First-principles data

H-covered diamond(001)-2×1, neutral N atom on C's site, 1.01 nm² cell / rev-vdW-DF2//r2SCAN+rVV10 (remark: r2SCAN+rVV10 missed its lab check; a carrier lies partly on the slab's underside) / segregation energy from the ninth atomic layer to the top atomic layer, with that site's H gone to the gas as ½ H2 (negative if favourable): -2.69 eV